First-principles data

* B at the Σ5 (001) twist boundary in body-centred cubic Mo, one segregated atom for every 0.99 nm² of boundary: DFT (PBEsol) (remark: only its sign in r2SCAN was checked against measurements) Rice-Wang embrittlement energy per solute atom, signed negative for embrittlers and positive for cohesion enhancers, solute at its lowest-energy site on either fracture surface 0.36 eV